Computed values

hexagonal perovskite NiBaO₃, (11-20) surface, 8.4 Å film
functional: HSE06
ionization energy: 6.40 eV

Cu2AlBSe4 (I-4), (100) surface, 8.1 Å film
functional: PBEsol
remark: doubtful: the cells may differ in a second way, such as a distortion that only some of them made, so their differences needn't come from the stated change
ionization energy: 5.42 eV

Hg4TeSO8 (P2), sheet, 2 layers
functional: rev-vdW-DF2
remark: doubtful
ionization energy: 8.23 eV

Cs₂TeCl₄Br₂ (I4/mmm), (100) surface, 11.3 Å film
functional: TASK
ionization energy: 6.52 eV

Pb2SSe (I41/amd), (101) surface, 10.7 Å film
functional: EV93
ionization energy: 4.10 eV

2H-AlP, (11-20) surface, 3.9 Å film
functional: HSE06@PBE
ionization energy: 6.47 eV

GaAl4As5 (I-4m2), (100) surface, 4.0 Å film
functional: PBEsol
ionization energy: 5.58 eV

CaSrSi (F-43m), (110) surface, 7.8 Å film
functional: MS-PBEl
ionization energy: 3.05 eV

Cd₂RbCsP₂ (P-3m1), (11-20) surface, 11.0 Å film
functional: mBEEF
ionization energy: 3.76 eV

ordered GaSe₀.₇₅S₀.₂₅ (C2/m), two-dimensional crystal, 2 layers
functional: HISS+SOC
ionization energy: 6.39 eV

TaMg₂N₃ (C2/m), (010) surface, 9.2 Å film
functional: r2SCAN
ionization energy: 4.68 eV

Cs2Y2S3Te (P3m1), (11-20) surface, 4.1 Å film
functional: PBEsol
ionization energy: 4.76 eV

HfCuTlS₃ (Cmcm), (110) surface, 10.6 Å film
functional: HSE06
ionization energy: 5.39 eV

CaHI (P4/nmm), two-dimensional crystal, 1 layer
functional: r2SCAN+D3(BJ)
ionization energy: 6.79 eV

Rb2NiBr4Cl2 (I4/mmm), (101) surface, 11.6 Å film
functional: SG4
ionization energy: 5.71 eV

ordered Mg₀.₂Cd₀.₈O (I-4), (100) surface, 3.9 Å film
functional: PBEsol
ionization energy: 5.83 eV

BiAgBaSe₃ (P2₁/m), (010) surface, 4.3 Å film
functional: HSE06
ionization energy: 5.14 eV

Mn₂GeI₆, Mn_Ge[0] defect in a sheet, 36-atom cell
functional: r2SCAN+rVV10
remark: not the ground state
ionization energy: 6.13 eV

SnCaTeO₆ (P312), (11-20) surface, 10.6 Å film
functional: rMS-RPBEl
ionization energy: 6.83 eV

AlBi₂ScO₆ (P2₁/c), (010) surface, 8.4 Å film
functional: r2SCAN
ionization energy: 5.60 eV

SrSbS2I (P21/m), (010) surface, 7.9 Å film
functional: r2SCAN
ionization energy: 5.17 eV

CdHg2Se3 (Cc), (010) surface, 19.5 Å film
functional: PBEsol
ionization energy: 5.28 eV

W4SnS10 (Cm), sheet, 2 layers
functional: GAM
remark: doubtful
ionization energy: 5.40 eV

CdZn₂Te₃ (Cmc2₁), (100) surface, 6.6 Å film
functional: HSE06
ionization energy: 6.10 eV